{"formula": "low-density a-InGaZnO4 (ρ = 5.24 g/cm³)", "case": "O atom (bonded to 2 In, 1 Ga and 1 Zn; 2.85 Å from the defect) at an O vacancy holding one H (charge +1; as H on metal; the missing O was bonded to 2 Ga and 1 Zn; nearest metals Ga at 1.8 Å, Ga at 2.1 Å, Zn at 2.7 Å, In at 3.6 Å and In at 3.9 Å)", "xc": "LAK on r2SCAN geometries", "remark": "such values missed their lab check; a learned potential made the glass", "¹⁷O quadrupolar coupling constant C_Q [MHz]": 2.23}